First-principles data

Calculations on HfCl4 adsorbed on a full inhibitor layer of trimethoxy(phenyl)silane (bound by SiPh(OMe)3 + H* → SiC8H11O2* + CH4O; 2.1 per nm²), less one molecule per cell, on a-SiO2 with a surface OH coverage of 4.1 per nm² (in-plane cell area 1.45 nm²) with transition-state theory on ωB97M-V//r²SCAN+rVV10 (remark: not checked against measurements; one patch of a glass that a learned potential made; the reference layer relaxed to a lower form; the slab has a lower form; with estimated vibrations) yield a Arrhenius activation energy of molecular desorption (250 °C) of 1.44 eV, a log10 of the rate constant of molecular desorption in s⁻¹ (150 °C) of 0.4, a log10 of the rate constant of molecular desorption in s⁻¹ (250 °C) of 3.7 and a log10 of the rate constant of molecular desorption in s⁻¹ (350 °C) of 5.9.